Simulation summary

HfWCS (P-6m2) was studied in HISS, where its density of states within about 0.2 eV of the Fermi level equals 0.360 states/eV per atom. Within Stillinger-Weber (force field), Cd2HgS2Se (Imm2) is found to have a bulk modulus of 59 GPa. La3RuZn2 (P4/mmm) was studied in DFT (r2SCAN), where its volume equals 25.2 Å³/atom. MgCdZn2S4 (P-42m) (-1% biaxial strain in the (001) plane) was studied in mBEEF, where its energy relative to the unstrained cell equals 1.800 meV/atom and its mean in-plane stress, positive in tension equals -1.588 GPa.